formula; theory; log10 of the oxide selectivity
B(iPr)(SMe)2, 250 °C; B3LYP-D3(BJ) energies with OrbMol vibrations in transition-state theory; 0.04
Me2N–GeMe3 precursor at a temperature of 320 °C; B3LYP-D3(BJ) energies with OrbMol vibrations in transition-state theory; 7.60
GeH3(OMe), 200 °C; B3LYP-D3(BJ) saddle energies with OrbMol vibrations in transition-state theory; 2.30
(dimethylamino)dimethylgermane at 350 °C; B3LYP-D3(BJ) saddle energies with OrbMol vibrations in transition-state theory; 7.33